Simulation summary

- trigonal Mn$_4$ScN$_5$ (0001) (No. 156): r2SCAN surface energy 1.25 J/m²
- monoclinic Bi$_3$SbS$_6$ (10$\bar{3}$) (No. 11): r2SCAN+rVV10 surface energy 0.32 J/m²